{"formula": "4H-SiC", "sg": "P63mc", "case": "B on C's site next to interstitial C, 4H polytype, charge 0, spin 1/2, on the quasi-cubic site of C, about Cs symmetry, nucleus: B with 1 C at 1.39 Å and 2 Si at 1.87 to 1.90 Å, part of the defect, 1.39 Å from the atom with the most spin", "xc": "r2SCAN on HSE06 geometries", "remark": "this charge is never the stable one", "¹¹B quadrupolar coupling constant CQ [MHz]": 5.46, "Voronoi spin population of the atom [electrons]": 0.068}
{"formula": "quartz (silica)", "sg": "P3221", "case": "complex formed by P replacing Si and B replacing Si (PSi–BSi), charge -1, spin 1/2, about C1 symmetry, nucleus: B with 4 O at 1.46 to 1.49 Å, part of the defect, 2.83 Å from the atom with the most spin", "xc": "r2SCAN on HSE06 geometries", "remark": "this charge is never the stable one", "¹¹B quadrupolar coupling constant CQ [MHz]": 0.31, "Voronoi spin population of the atom [electrons]": -0.001}
{"formula": "c-boron nitride", "case": "interstitial N (N_i), charge +1, spin 1, about D2d symmetry, nucleus: B with 4 N at 1.54 to 1.57 Å, 3.6 Å from the atom with the most spin, mean of 8 alike", "xc": "r2SCAN on HSE06 geometries", "¹¹B quadrupolar coupling constant CQ [MHz]": -0.21, "Voronoi spin population of the atom [electrons]": 0.009}
{"formula": "β-silicon nitride", "sg": "P63/m", "case": "complex formed by a vacant N site and B replacing Si (VN–BSi), charge -1, spin 1/2, on the N site with 3 Si at a mean 1.73 Å, about Cs symmetry, nucleus: B with 3 N at 1.47 to 1.50 Å, part of the defect, 3.37 Å from the atom with the most spin", "xc": "r2SCAN on HSE06 geometries", "remark": "this charge is never the stable one", "¹¹B quadrupolar coupling constant CQ [MHz]": 3.36, "Voronoi spin population of the atom [electrons]": 0.010}
{"formula": "silicon (Si)", "case": "complex formed by the Cr interstitial and a substitutional B atom (Cr_i–B_Si), charge +1, spin 2, about Cs symmetry, nucleus: B with 4 Si at 2.09 to 2.19 Å and 1 Cr at 2.23 Å, part of the defect, 2.23 Å from the atom with the most spin", "xc": "r2SCAN on HSE06 geometries", "¹¹B quadrupolar coupling constant CQ [MHz]": -0.77, "Voronoi spin population of the atom [electrons]": 0.028}
{"formula": "sinoite (disilicon dinitride oxide)", "case": "B replacing Si (BSi), charge +1, spin 1, about C1 symmetry, nucleus: B with 1 O at 1.42 Å and 3 N at 1.53 to 1.65 Å, part of the defect, 1.63 Å from the atom with the most spin", "xc": "HSE06", "¹¹B quadrupolar coupling constant CQ [MHz]": -1.07, "nuclear quadrupole coupling asymmetry η": 0.68, "Voronoi spin population of the atom [electrons]": -0.024, "s-orbital spin population in the atom's PAW sphere [electrons]": -0.007, "PAW-sphere p spin population of the atom [electrons]": -0.025}
{"formula": "gallium nitride (GaN)", "case": "complex formed by a vacant Ga site and B replacing Ga (VGa–BGa), charge -2, spin 1/2, about C1 symmetry, nucleus: B with 4 N at 1.60 to 1.66 Å, part of the defect, 1.6 Å from the atom with the most spin", "xc": "HSE06", "¹¹B quadrupolar coupling constant CQ [MHz]": -0.27, "nuclear quadrupole coupling asymmetry η": 0.85, "Voronoi spin population of the atom [electrons]": -0.012, "s-orbital spin population in the atom's PAW sphere [electrons]": -0.005, "PAW-sphere p spin population of the atom [electrons]": -0.016}